Calculated properties

Ba₂BiO₈Pb₂ [C2/m]; r²SCAN; formation energy per atom: -1.68 eV per atom